Calculations on a Si dopant on a Sn site in CaLa<sub>2</sub>CSn (P2/m, monoclinic) (1/6 substitution) with MACE-MPA-0 (machine-learned potential) yield a ΔE<sub>sub</sub> of 1.04 eV.
With SevenNet-l3i5 (machine-learned potential), we obtain for a Pt dopant on a Cu site in chalcopyrite copper indium selenide (I-42d, tetragonal) (1/8 substitution) a ΔE<sub>sub</sub> of 1.04 eV.
With DFT-HSE06, we obtain for an As dopant on a Si site (3-fold site) in Hf<sub>3</sub>Cu<sub>4</sub>Si<sub>4</sub> (C2/m, monoclinic) (1/12 substitution) a ΔE<sub>sub</sub> of 0.34 eV.
Calculations on a Sb dopant on a Se site in Cu<sub>3</sub>NbSeTe<sub>3</sub> (R3m, rhombohedral) (1/4 substitution) with DFT-r2SCAN yield a ΔE<sub>sub</sub> of 2.01 eV.
Calculations on an Ir dopant on a Ga site in V<sub>2</sub>GaC (P6<sub>3</sub>/mmc, hexagonal) (1/8 substitution) with DFT (LDA) (remark: doubtful: it includes the strain energy of another functional's geometry) yield a ΔE<sub>sub</sub> of 0.57 eV.
With DFT-HSE06, we obtain for Ge substituting for In in Mg2HfIn (P4/mmm) (1 in 8) a ΔE<sub>sub</sub> of -0.31 eV.
With SevenNet-l3i5 (machine-learned potential), we obtain for an Al dopant on a Ge site (site 1 of 9) in Ge<sub>9</sub>Si<sub>5</sub> (Imm2, orthorhombic) (1/18 substitution) a ΔE<sub>sub</sub> of 0.22 eV.
Calculations on P substituting for S (next to 3 Bi) in ScBiS3 (P21/m) (1 in 24) with AM05 (remark: doubtful: it includes the strain energy of another functional's geometry) yield a ΔE<sub>sub</sub> of 2.09 eV.